CaPdP2O7 [Imma, No. 74], O vacancy, 16j site at (0.22, 0.14, 0.44), most favorable growth conditions for the defect; r2SCAN with HSE06 band edges (remark: further charges may be stable); formation energy with Fermi level at valence band top (charge 0): 2.20 eV